## clean Ru(0001), bis(cyclopentadienyl)cobalt adsorbed, 1.01 nm² of surface per supercell
transition-state theory on optB88-vdW//r2SCAN+rVV10 results
remark: not checked against measurements
Arrhenius activation energy of molecular desorption (250 °C): 1.52 eV
log10 of the rate constant of molecular desorption in s⁻¹ (150 °C): -1.2
log10 of the rate constant of molecular desorption in s⁻¹ (250 °C): 2.3
log10 of the rate constant of molecular desorption in s⁻¹ (350 °C): 4.6
log10 of the rate constant of molecular desorption in s⁻¹ (450 °C): 6.2

## bare Mo(110), MoO2Cl2 adsorbed on a full inhibitor layer of butanoic acid (bound by nPrCOOH → C4H7O* + O* + ½ H2; 3.9 per nm²), less one molecule per cell,, 1.54 nm² cell
transition-state theory on r2SCAN+rVV10 results
remark: not checked against measurements; with estimated vibrations
Arrhenius activation energy of molecular desorption (400 °C): 2.67 eV
log10 of the prefactor of molecular desorption in s⁻¹ (400 °C): 18.2
log10 of the rate constant of molecular desorption in s⁻¹ (250 °C): -7.6
log10 of the rate constant of molecular desorption in s⁻¹ (400 °C): -1.8
log10 of the rate constant of molecular desorption in s⁻¹ (550 °C): 1.8

## amorphous Al2O3 with 7.2 OH per 100 Å² of surface, WCl5 adsorbed on a full inhibitor layer of acetic acid (bound by AcOH + OH* → C2H3O2* + H2O; 5.4 per nm²), less one molecule per cell,, 1.11 nm² of surface per supercell
transition-state theory on HSE06-D3(BJ)//r2SCAN+rVV10 results
remark: not checked against measurements; one patch of a glass that a learned potential made; the reference layer relaxed to a lower form; the slab has a lower form; with estimated vibrations
Arrhenius activation energy of molecular desorption (400 °C): 1.57 eV
log10 of the rate constant of molecular desorption in s⁻¹ (250 °C): 2.9
log10 of the rate constant of molecular desorption in s⁻¹ (400 °C): 6.3
log10 of the rate constant of molecular desorption in s⁻¹ (550 °C): 8.5

## bare TiN(100), MoOCl4 adsorbed on a full inhibitor layer of butanal (bound by butanal → C4H7O* + ½ H2; 5.6 per nm²), 1.78 nm² cell
transition-state theory on optB88-vdW//r2SCAN+rVV10 results
remark: not checked against measurements; each molecule is taken to wait as the bound ion; the adsorbed precursor is ionized, so this holds only at about one per cell; with estimated vibrations
Arrhenius activation energy of molecular desorption (400 °C): 1.57 eV
log10 of the rate constant of molecular desorption in s⁻¹ (250 °C): 1.4
log10 of the rate constant of molecular desorption in s⁻¹ (400 °C): 4.8
log10 of the rate constant of molecular desorption in s⁻¹ (550 °C): 7.0

## clean Cu(111), HfI4 adsorbed on a full inhibitor layer of 3-hexyne (bound by hexyne → C6H9* + ½ H2; 2.7 per nm²), 1.48 nm² of surface per supercell
transition-state theory on optB88-vdW//r2SCAN+rVV10 results
remark: not checked against measurements; the inhibitors move aside, over an unknown barrier; with estimated vibrations
Arrhenius activation energy of molecular desorption (250 °C): 1.23 eV
log10 of the rate constant of molecular desorption in s⁻¹ (150 °C): 3.5
log10 of the rate constant of molecular desorption in s⁻¹ (250 °C): 6.3
log10 of the rate constant of molecular desorption in s⁻¹ (350 °C): 8.2

## amorphous SiO2 with 4.1 OH per 100 Å² of surface, H2O adsorbed on a full inhibitor layer of 2,2,6,6-tetramethyl-3,5-heptanedione (enol) (bound by Hthd + OH* → C11H19O2* + H2O; 1.4 per nm²), 1.45 nm² of surface per supercell
transition-state theory on rev-vdW-DF2//r2SCAN+rVV10 results
remark: r2SCAN+rVV10 missed its lab check on layers' densities and losses; one patch of a glass that a learned potential made; the reference surface relaxed to a lower form; the slab has a lower form
Arrhenius activation energy of molecular desorption (250 °C): 0.28 eV
log10 of the rate constant of molecular desorption in s⁻¹ (150 °C): 12.0
log10 of the rate constant of molecular desorption in s⁻¹ (250 °C): 12.7
log10 of the rate constant of molecular desorption in s⁻¹ (350 °C): 13.1

## amorphous Si3N4 with 4.3 NH2 and 4.3 NH per nm², tris(acetylacetonato)ruthenium adsorbed on a full inhibitor layer of acetic acid (bound by AcOH + NH2* → C2H3O2* + NH3; 4.3 per nm²), 1.16 nm² cell
transition-state theory on HSE06-D3(BJ)//r2SCAN+rVV10 results
remark: not checked against measurements; crowded by its periodic images; one patch of a glass that a learned potential made; the slab has a lower form; with estimated vibrations
Arrhenius activation energy of molecular desorption (250 °C): 0.93 eV
log10 of the rate constant of molecular desorption in s⁻¹ (150 °C): 8.2
log10 of the rate constant of molecular desorption in s⁻¹ (250 °C): 10.4
log10 of the rate constant of molecular desorption in s⁻¹ (350 °C): 11.8

## amorphous HfO2 with 6.7 OH per 100 Å² of surface, HfI4 adsorbed on a full inhibitor layer of ethanol (bound by EtOH + OH* → C2H5O* + H2O; 5.9 per nm²), less one molecule per cell,, 1.19 nm² of surface per supercell
transition-state theory on rev-vdW-DF2//r2SCAN+rVV10 results
remark: not checked against measurements; one patch of a glass that a learned potential made; with estimated vibrations
Arrhenius activation energy of molecular desorption (250 °C): 0.56 eV
log10 of the rate constant of molecular desorption in s⁻¹ (150 °C): 11.0
log10 of the rate constant of molecular desorption in s⁻¹ (250 °C): 12.4

## Cu2O(100) with 5.6 bridging OH per nm² (a model of copper's native oxide), butylphosphonic acid adsorbed, 1.43 nm² cell
transition-state theory on rev-vdW-DF2//r2SCAN+rVV10 results
remark: not checked against measurements
Arrhenius activation energy of molecular desorption (250 °C): 1.32 eV
log10 of the rate constant of molecular desorption in s⁻¹ (150 °C): 5.0
log10 of the rate constant of molecular desorption in s⁻¹ (250 °C): 8.0
log10 of the rate constant of molecular desorption in s⁻¹ (350 °C): 10.0
log10 of the rate constant of molecular desorption in s⁻¹ (450 °C): 11.5

## bare W(110), MoOCl4 adsorbed on a full inhibitor layer of acetic acid (bound by AcOH → C2H3O2* + ½ H2; 7.4 per nm²), less one molecule per cell,, 1.48 nm² cell
transition-state theory on r2SCAN+rVV10 results
remark: not checked against measurements; each molecule is taken to wait as the bound ion; the adsorbed precursor is ionized, so this holds only at about one per cell; with estimated vibrations
Arrhenius activation energy of molecular desorption (400 °C): 2.35 eV
log10 of the prefactor of molecular desorption in s⁻¹ (400 °C): 16.6
log10 of the rate constant of molecular desorption in s⁻¹ (250 °C): -6.1
log10 of the rate constant of molecular desorption in s⁻¹ (400 °C): -1.0
log10 of the rate constant of molecular desorption in s⁻¹ (550 °C): 2.2

## amorphous Si2N2O with 1.7 NH2, 3.4 OH and 3.4 NH per nm², (cyclopentadienyl)tris(dimethylamido)hafnium adsorbed, 1.18 nm² cell
transition-state theory on optB88-vdW//r2SCAN+rVV10 results
remark: not checked against measurements; one patch of a glass that a learned potential made; the slab has a lower form
Arrhenius activation energy of molecular desorption (250 °C): 1.05 eV
log10 of the rate constant of molecular desorption in s⁻¹ (150 °C): 7.0
log10 of the rate constant of molecular desorption in s⁻¹ (250 °C): 9.4
log10 of the rate constant of molecular desorption in s⁻¹ (350 °C): 11.0
log10 of the rate constant of molecular desorption in s⁻¹ (450 °C): 12.1

## amorphous TiO2 with 4.1 OH per 100 Å² of surface, H2O adsorbed on a full inhibitor layer of (dimethylamino)trimethylsilane (bound by SiMe3(NMe2) + H* → SiC3H9* + C2H7N; 3.4 per nm²), 1.46 nm² of surface per supercell
transition-state theory on rev-vdW-DF2//r2SCAN+rVV10 results
remark: r2SCAN+rVV10 missed its lab check on layers' densities and losses; one patch of a glass that a learned potential made
Arrhenius activation energy of molecular desorption (250 °C): 0.28 eV
log10 of the rate constant of molecular desorption in s⁻¹ (150 °C): 11.7
log10 of the rate constant of molecular desorption in s⁻¹ (250 °C): 12.4
log10 of the rate constant of molecular desorption in s⁻¹ (350 °C): 12.8
log10 of the rate constant of molecular desorption in s⁻¹ (450 °C): 13.1